Calculated properties

With r²SCAN, we obtain for AgOF (space group P-1, No. 2) a m_e* at 18° from [111] of 1.9 mₑ, a m_e* at 27° from a of 2.5 mₑ and a m_e* at 26° from [01−1] of 5.9 mₑ. With r²SCAN+U+rVV10, we obtain for SnMnK2Br6 (space group R-3, No. 148) an electron mass m* in the basal (ab) plane of 0.87 mₑ and a c-axis electron effective mass of 0.86 mₑ. Calculations on MoU3Cs2O12 (space group R-3m, No. 166) with r²SCAN+U yield an electron mass m* in the basal (ab) plane of 13 mₑ and a c-axis electron effective mass of 4.5 mₑ. Calculations on La5LiSi4ON10 (space group P1, No. 1) with r²SCAN yield a m_e* at 9° from [101] of 0.82 mₑ, a m_e* at 18° from [11−1] of 2.2 mₑ and an effective electron mass at 26° to the b* axis of 3.7 mₑ.